crystal & method & ρ [g/cm3] & ⟨d$_{NN}$⟩ [Å] & lattice constant a [Å] & c [Å] & average Sb-site bond length (4 nearest neighbors) [Å] \\
\hline
CuPt-ordered GaSb$_{0.5}$As$_{0.5}$ & GGA-PBE & 5.183 & 2.544 & 4.238 & 20.77 & 2.647 \\